Simulation summary

the reaction BH2OH* → BHOH* + H* on Ru(0001) | harmonic transition-state theory on optB88-vdW//rev-vdW-DF2 (remark: the same calculation in rev-vdW-DF2 missed its lab check on barriers; a bond is so stretched that an adsorbate may be little more than its pieces) | log10 of the reverse rate coefficient in s⁻¹ per surface site at 300 °C, for unit coverages of the reacting species 9.6
reaction NbCp(CO)4* → Nb(cyclo[CCHCHCHCH])(CO)4* + H* on Si-terminated NbSi2(10-12) | harmonic transition-state theory on RPBE//rev-vdW-DF2 (remark: the surface itself rearranges; the barrier may be far too high, as the path may not begin at the reactant's lowest pose; only an estimate, as no saddle converged) | log10 of the reverse rate coefficient in s⁻¹ per surface site at 300 °C, for unit coverages of the reacting species 4.4 | log10 of the reaction probability per gas-surface collision at 300 °C -22.6
CH* → C* + H* on O-precovered Mo(110) (10.7 O atoms/nm²), surface cell area 1.12 nm² | harmonic transition-state theory on optB88-vdW//rev-vdW-DF2 (remark: the same calculation in rev-vdW-DF2 missed its lab check on clean surfaces' barriers; the layer rearranges into a lower form than its reference; the layer has a lower arrangement that the search missed; the layer rearranges into a higher form than its reference, and a lower one may exist) | log10 of the reverse rate coefficient in s⁻¹ per surface site at 300 °C, for unit coverages of the reacting species 4.0
the reaction CH2CO* → CH2* + CO* on Co(0001) | harmonic transition-state theory on rev-vdW-DF2 (remark: this method missed its lab check on barriers) | log10 of the reverse rate coefficient in s⁻¹ per surface site at 300 °C, for unit coverages of the reacting species 5.9 | log10 of the reaction probability per gas-surface collision at 300 °C 0.0
elementary step Al(CH<sub>3</sub>)<sub>2</sub>Cl<sub>2</sub>* + Ti(CH<sub>3</sub>)Cl<sub>2</sub>* → Ti(CH<sub>3</sub>)<sub>2</sub>Cl<sub>2</sub>* + Al(CH<sub>3</sub>)Cl<sub>2</sub>* on the Al-terminated (110) surface of γ-TiAl | harmonic transition-state theory on RPBE//rev-vdW-DF2 (remark: only an estimate, as no saddle converged) | log10 of the reverse rate coefficient in s⁻¹ per surface site at 300 °C, for unit coverages of the reacting species 1.9
the reaction CH2C* → CH2* + C* on Co/Si-terminated CoSi(100) | harmonic transition-state theory on r²SCAN+rVV10//rev-vdW-DF2 (remark: the same calculation in rev-vdW-DF2 missed its lab check on barriers; the surface itself rearranges; the slab's lower magnetic state isn't used) | log10 of the reverse rate coefficient in s⁻¹ per surface site at 300 °C, for unit coverages of the reacting species 5.8
surface reaction Si<sub>3</sub>H<sub>8</sub>(ads) + F(ads) → SiH<sub>3</sub>SiH<sub>2</sub>SiH<sub>2</sub>(ads) + HF(ads) on Si-terminated IrSi(011) (lattice parameters b < a < c) | harmonic transition-state theory on rev-vdW-DF2 (remark: this method missed its lab check on barriers; an adsorbate has partly split) | log10 of the reverse rate coefficient in s⁻¹ per surface site at 300 °C, for unit coverages of the reacting species -3.8
reaction Al(acac)(CH3)* → Al(acac)* + CH3* on Al-terminated θ-CuAl2(001), acac: acetylacetonate | harmonic transition-state theory on r²SCAN+rVV10//rev-vdW-DF2 (remark: the same calculation in rev-vdW-DF2 missed its lab check on barriers; the surface itself rearranges) | log10 of the reverse rate coefficient in s⁻¹ per surface site at 300 °C, for unit coverages of the reacting species 8.7